According to WC, VNb2HfN4 (P3m1) has a density of states within about 0.4 eV of the Fermi level of 0.322 states/eV per atom.